DFT results

## S4 Si1 Sr2 [P21/m]
WC results
remark: doubtful: it includes the strain energy of another functional's geometry
E_f: -1.6 eV per atom

## H6 La1 Rh1 [R-3m]
optB86b-vdW results
E_f: -0.5 eV per atom